According to RPBE on r2SCAN geometries, Zr on Ti's site in amorphous Ti42Si8N50 (mean over sites) (remark: not checked against measurements; a learned potential made the glass; sites were chosen for an easy hop of the host's atom) has an energy gained on bringing a Ti vacancy from far away to a neighbouring site of 0.02 eV and a jump barrier into an adjacent titanium vacancy of 0.73 eV.